DFT results

r2SCAN run on Mg3STe2 (space group P-3m1, #164) finished: hole effective mass (harmonic mean over directions) = 0.377 mₑ
CHGNet 0.3.0 (machine-learned potential) run on AlGe2Sb (space group I-42d, #122), +0.8% (001) biaxial strain (remark: doubtful: it relaxed to a cell whose proportions differ from the given one's by over 8%) finished: elastic strain energy = 0.166 meV/atom, mean in-plane stress (negative in compression) = 0.138 GPa
PBEsol run on InAl3Sb4 (space group I-42m, #121), +1% (100) biaxial strain (remark: without LO-TO splitting) finished: top zone-centre optical mode = 320 cm^-1
sX-LDA run on KSrI3 (space group Cmcm), at 8 GPa finished: calculated Eg = 3.83 eV
r2SCAN run on Pt3Se4S4 (space group R3, #146) finished: heat of formation = -0.19 eV per atom
LDA run on Y3Sb2Te (space group P-3m1, #164) (remark: without LO-TO splitting) finished: top zone-centre optical mode = 187 cm^-1
vdW-DF2 run on RbFeF6 (space group R-3m, #166), same cell size and shape as RbRuF6 finished: maximum local spin moment = 2.413 μ_B
SevenNet-0 (machine-learned potential) run on Ag2Ga2SSe3 (space group C2, #5), -0.8% (001) biaxial strain (remark: without LO-TO splitting) finished: top zone-centre optical mode = 295 cm^-1
BEEF-vdW run on Ba2Cu3 (space group R-3m, #166) finished: heat of formation = -0.08 eV per atom
PBEsol run on YCu2Ga2 (space group I4/mmm, #139), same cell size and shape as YZn2Ga2 finished: phonon-induced electrical resistivity parallel to the basal plane at 300 K = 12.84 μΩ cm, phonon-limited resistivity along the c axis at 300 K = 21.45 μΩ cm, EPC constant λ = 0.486, conduction-electron mean free path at 300 K = 6.916 nm
HLE16 run on YTl2BiSe4 (space group P2/m, #10) finished: calculated Eg = 1.59 eV
PET-OMat-S (machine-learned potential) run on InAl3P3Sb (space group Amm2, #38), same cell size and shape as GaAl3P3Sb (remark: without LO-TO splitting) finished: top zone-centre optical mode = 416 cm^-1